reduced-density amorphous InGaZnO₄ (ρ = 5.53 g cm⁻³), O atom (neighbours Ga at 1.91 Å (which has 5 O), Zn at 1.92 Å (4 O), In at 2.13 Å (5 O)), defect-free, quenched sample 2 by HSE06 ΔSCF on r2SCAN geometries (remark: not checked against measurements; a learned potential made the glass) => O 1s core-level shift (CLS) from the mean O binding energy in the pristine film -0.60 eV